Simulation summary

With DFT-r2SCAN, we obtain for an O atom (bonded to 1 In and 3 Zn; 3.48 Å from the defect) at an O vacancy holding two H (charge +2; as one H on metal and a hydroxyl; the missing O was bonded to 1 Ga and 2 Zn; nearest metals Ga at 2.1 Å, Zn at 2.2 Å, Zn at 2.5 Å, Zn at 3.3 Å and Ga at 3.9 Å) in low-density amorphous InGaZnO4 (5.53 g/cm³) (remark: not checked against measurements; a learned potential made the glass; without the cell's charged background, about 0.2 eV higher per unit of positive charge; with the core hole its sign may differ) an initial-state O 1s binding-energy shift (relative to its element's mean in the defect-free film) of 0.29 eV and an initial-state O 1s binding-energy shift (relative to the same atom without the defect) of 0.16 eV.